Computed values

antipolar Pbca-HfO2 with 6.25% of the host cations replaced by lanthanum and 1.56% of the oxygen sites left vacant to compensate, on a (001) polar-phase template at +1% epitaxial strain, in its own energetically favored orientation, one Hf30La2O63 quasirandom configuration / LDA (remark: not checked against measurements) / shortest lattice parameter of the pseudocubic cell: 4.947 Å / intermediate-length cell edge in the pseudocubic setting: 5.053 Å / largest pseudocubic lattice parameter: 5.263 Å